Within RPBE at r2SCAN's lattice, the C–Ge complex (C_Si–Ge_Si) in β-silicon nitride (charge 0, Cs symmetry, local vibrational mode: the 2nd highest of 4, in a phonon gap) (remark: its lab check passed, but had no case like this) is found to have a harmonic frequency of 805 1/cm.

tetragonal pentatungsten trisilicide [#140] (0.2 at.% excess W) was studied in r2SCAN + dilute-defect thermodynamics (remark: this method missed its lab check on diffusion in compounds; a lower path may exist), where its Arrhenius activation energy of Dc for the Si antisite-vacancy pair at 300 °C, including defect formation and migration equals 6.63 eV, its Arrhenius activation energy of Dc for the W antisite-vacancy pair at 300 °C, including defect formation and migration equals 3.98 eV and its Q_eff (W interstitial, ∥ c, 300 °C), formation plus migration equals 7.47 eV.

Cu_6 on F-terminated TiN(111), F filling every site of the next N layer (lowest heaped or upright form) was studied in r2SCAN+rVV10 (remark: an idealized termination), where its minimum Cu-Cu interatomic distance in the cluster equals 2.27 Å, its distance to the nearest surface F atom equals 2.04 Å, its net Bader charge of the cluster equals 0.32 e, its sum of the Hirshfeld spin moments of the cluster atoms equals 0.0 μB and its binding energy of the cluster to the surface, relative to the free cluster in the same frozen geometry (positive if bound) equals 1.00 eV.

Rh on Ga's site in InGaZnO4 [P2/m] (with its cations ordered, in its lowest form at each charge) was studied in DD-r2SCAN (remark: not checked against measurements), where its V_rel (q = +1, EF = VBM) equals 5.3 Å³ and its relaxation volume in charge state +1 with the Fermi level at the conduction band minimum equals 9.0 Å³.

Within ωB97M-V//ωB97X-D3(BJ), the gas-phase dissociation ZnEt(SH)⁻ → Zn(SH)⁻ + C2H5 (remark: not checked against measurements) is found to have a dissociation energy at 0 K of 1.18 eV.

TiBr₄(a) → TiBr₃(a) + Br(a) on the Al-terminated (110) face of Al₃Ti was studied in RPBE//rev-vdW-DF2 (remark: no saddle was found on the path), where its Ea,app along the proposed path (gas-phase reactant as reference) equals -0.80 eV.

2H-WSe₂:V (P63/mmc, [V] = 5.0×10²⁰ cm⁻³, 3.12% of W sites) (bulk layered crystal, periodic array of neutral dopants, at the undoped r2SCAN+rVV10 lattice, no spin-orbit coupling) was studied in LAK on r2SCAN+rVV10 geometries (remark: not checked against measurements), where its energy of the VBM above the Fermi level for the undoped host at the same hole concentration, assuming rigid bands equals 0.264 eV and its rigid-band density of states at the Fermi level of the undoped host at the same hole concentration equals 4.2e+21 per eV per cm³.

the oxygen-transfer redox reaction MoO₂Br₂(g) + CO(g) → MoOBr₂(g) + CO₂(g) was studied in CCSD(T)//ωB97X-D3(BJ) (remark: the same calculation in ωB97M-V missed its lab check on activation energies; its basis overbinds saddles with such heavy atoms, so the barrier is probably too low), where its H(TS) − H(separated reactants) at 298 K on the singlet (S = 0) surface equals 134.8 kJ/mol.

the reaction Ni(iPr-amd)2(g) + Si2H6(g) → NiSi2(s) + 2 CH3CH(CH3)NCCH2(g) + 2 CH3CN(g) + C2H2(g) + 7 H2(g) (iPr-amd: N,N'-diisopropylacetamidinate) was studied in ωB97M(2) with measured sublimation enthalpies and rev-vdW-DF2's formation energy of the solid (remark: the same calculation in ωB97M-V missed its lab check), where its reaction enthalpy at 298 K equals 6.13 eV.

the reaction CoF(CO)₂⁺(g) → Co(CO)₂(g) + F⁺(g) was studied in ωB97M-V//ωB97X-D3(BJ) (remark: not checked against measurements; the double hybrid and the other functionals disagree), where its dissociation energy at 0 K equals 13.84 eV.

Within PBEsol on r2SCAN+rVV10 geometries, a free-standing (111) film of 5 cation layers cut from cubic (Fm-3m) ZrO2 (with 4 H2O taken up on each face per 45 Å² cell) (remark: the same calculation in r2SCAN+rVV10 missed its lab check; the film left that phase as it relaxed, and what it became depends on the search; the bare film was held to its symmetry) is found to have an average adsorption energy E_ads per H₂O molecule, referenced to the clean slab (negative if favourable) of -1.115 eV.

Within binary-encounter-Bethe (BEB) theory on Hartree-Fock orbitals with an ωB97M-V threshold, gaseous [AlMe2Cl]2 (name: chlorodimethylaluminium dimer) (remark: not checked against measurements) is found to have a σ_max (total electron-impact ionization) of 22.9 Å² and a peak position of the electron-impact ionization cross section of 70 eV.